{"compound": "hexagonal C1 Li1", "space_group": "P63/mmc, no. 194", "method": "WC", "remark": "doubtful", "mean density of states in a window of roughly ±0.2 eV centred on EF [states/eV per atom]": 0.440}